Simulation summary

Q: What does LAK on r²SCAN geometries give for an O atom (bonded to 1 In, 1 Ga and 1 Zn; 3.97 Å from the defect) at an O vacancy holding one H (charge +1; as H on metal; the missing O was bonded to 1 In, 1 Ga and 1 Zn; nearest metals In at 2.0 Å, Zn at 2.0 Å, Ga at 3.4 Å, In at 3.6 Å and Zn at 4.1 Å) in low-density a-InGaZnO4 (ρ = 4.75 g/cm³) (remark: such values missed their lab check; a learned potential made the glass)?
A: The quadrupole coupling C_Q of ¹⁷O is -5.43 MHz.

Task: estimate the r²SCAN molecular dynamics result for the recoil ejection of CH3 from the surface of amorphous SiO2 with 2.1 OSiMe3 and 2.1 OH per nm² (surface-normal impulse toward the vacuum on all of CH3, linked to the slab by 1 C–Si bond, its C located 0.92 Å below the uppermost atom, 1.45 nm² cell at 0 K) (remark: not checked against measurements; a learned potential made the glass; the threshold for a recoil of one of its atoms alone could be quite different).
Answer: threshold recoil energy 4.83 eV and ratio of the threshold recoil energy to the frozen-atom removal energy 1.13

Task: estimate the r²SCAN+rVV10 result for adsorbed Sb cluster of size n = 5 on Ru(0001) (best structure from the search, no reaction with the substrate) (remark: this method missed its lab check; a larger cell may hold a lower, longer shape).
Answer: energy to detach one atom as an isolated adatom -0.07 eV

Q: What does r²SCAN+rVV10 give for NbCl5 adsorbate on the clean (111) surface of iridium (undissociated, 0.98 molecules/nm²)?
A: The deformation energy of the surface is 0.35 eV, the deformation energy of the adsorbate is 3.25 eV, the interaction energy of the deformed adsorbate and surface is -6.84 eV, the nonlocal dispersion term of the adsorption energy is -1.00 eV, the zero-point energy change on adsorption is 0.03 eV and the highest harmonic wavenumber of the adsorbate is 372 cm-1.

Q: What does r²SCAN+rVV10 give for the reaction Ge (second layer) + Si (top layer) → Ge (top layer) + Si (second layer) (direct exchange between the top two layers; the two bonded atoms swap places directly, with no adatom or vacancy to help) on H-covered Si(001)-2×1, strained by −1.5% in its plane (2.29 nm² cell) (remark: a structure isn't fully relaxed)?
A: The zero-point correction to the activation barrier is -0.08 eV.

Q: What does GGA-PBEsol give for wurtzite Al0.75Sc0.25N with O on 6.25% of the anion sites and compensating vacancies on 2.08% of the cation sites ((0001) film at -3% biaxial strain, one quasi-random Al35Sc12N45O3 cell, single domain) (remark: the same calculation in r2SCAN+rVV10 missed its lab check)?
A: The piezoelectric constant d33,f of a clamped film (along its normal) is 4.61 pm/V.

Q: What does LAK on r²SCAN geometries give for an O atom (bonded to 3 In and 1 Zn; 3.25 Å from the defect) at interstitial H (charge -1; as a hydroxyl; nearest metals Ga at 2.3 Å, Zn at 2.5 Å, In at 2.7 Å, In at 2.8 Å and Zn at 2.8 Å) in amorphous phase of In-Ga-Zn-O with 2:1:1 cation stoichiometry (remark: such values missed their lab check; a learned potential made the glass; it may ionize in a larger cell; metals trap two of the electrons, and in HSE06 such forms are almost never as stable as charge +1; includes a lasting rearrangement of the glass)?
A: The quadrupole coupling C_Q of ¹⁷O is 3.17 MHz.

Task: estimate the r²SCAN+rVV10 result for the coincidence interface of Ru(0001) with TiN(001) (matched at 16:11 surface cells, rotated by 4.3°, TiN strained by 3.1% and -0.2%) (remark: the same calculation in r2SCAN missed its lab check; an idealized interface).
Answer: work of adhesion 2.77 J/m²